Computed values

Mg3Hg2S4Se (R3m, rhombohedral)
functional: WC
volume: 25.0 A^3/atom

Li6SiMoO8 (Pm, monoclinic), -1.5% biaxial strain in the (001) plane
functional: GGA-PBE
volume: 10.6 A^3/atom

K3PBr6 (Fm-3m, cubic)
functional: GGA-PBE
ρ_calc: 2.831 g/cm³
mean distance to the closest neighbouring atom: 2.923 angstrom
unit-cell edge length a: 11.38 angstrom
mean distance between the K site and its first-shell neighbors: 3.847 angstrom

AlGaLi2O4 (C2/m, monoclinic), -1% biaxial strain in the (001) plane
functional: GGA-PBE
distance from Al to its farthest first-shell neighbor: 1.950 angstrom
perpendicular strain ε⊥ along the (001) normal: 0.649 %

Cd4CuAs3 (P-6m2, hexagonal), at 0.5 GPa
functional: GGA-PBEsol
unit-cell edge length a: 4.709 angstrom
lattice constant c: 8.745 angstrom
ρ_calc: 7.299 g/cm³
mean distance to the closest neighbouring atom: 2.723 angstrom
distance from arsenic to the closest atom in its first coordination shell: 2.572 angstrom
distance from As to its farthest first-shell neighbor: 3.086 angstrom

TiPtSi (F-43m, cubic)
functional: r²SCAN
volume: 16.3 A^3/atom

CuNaS (P4/nmm, tetragonal), +3% biaxial strain in the (001) plane, other dimensions held
functional: PET-MAD-S 1.6 (machine-learned potential)
lowest optical phonon frequency at Γ (imaginary shown as negative): 73.99 cm^-1

Mo4S5Se3 (P3m1), +1% biaxial strain in the (0001) plane
functional: LDA
remark: doubtful: the gap is so narrow that the bands may be inverted
directionally averaged hole effective mass (harmonic mean): 0.863 m_e